Computed values

La4CoGa [No. 15]; r²SCAN; formation energy per atom -0.22 eV atom⁻¹
AuSb2Se [No. 47]; r²SCAN; formation energy per atom -0.05 eV atom⁻¹
Fe3Ir2Pd [P4/mmm]; r²SCAN; formation energy per atom -0.18 eV atom⁻¹
Y2MgCu2 [No. 71]; r²SCAN; formation energy per atom -0.20 eV atom⁻¹
NaMgAsTe3 [No. 11]; r²SCAN+rVV10; formation energy per atom -0.59 eV atom⁻¹
Dy3Tl5 [No. 63]; r²SCAN; formation energy per atom -0.41 eV atom⁻¹
Ba2Pd6GeTe [No. 12]; r²SCAN; formation energy per atom -0.69 eV atom⁻¹
Rb5Co2O4 [No. 2]; r²SCAN; formation energy per atom -1.24 eV atom⁻¹
KNpH2Cl8 [No. 2]; r²SCAN+rVV10; formation energy per atom -1.54 eV atom⁻¹
Nb4SnC2Se [No. 187]; r²SCAN; formation energy per atom -0.63 eV atom⁻¹
Rb10Au4S [R-3m]; r²SCAN; formation energy per atom -0.38 eV atom⁻¹
C30H18F4 [No. 2]; r²SCAN+rVV10; formation energy per atom -0.12 eV atom⁻¹
LaNi4Sn6 [No. 42]; r²SCAN; formation energy per atom -0.28 eV atom⁻¹
Ag3ThBr8 [No. 166]; r²SCAN+rVV10; formation energy per atom -1.01 eV atom⁻¹
La5Ru3Ge2 [I213]; r²SCAN; formation energy per atom -0.58 eV atom⁻¹
Cu14ZnSi [No. 38]; r²SCAN; formation energy per atom -0.01 eV atom⁻¹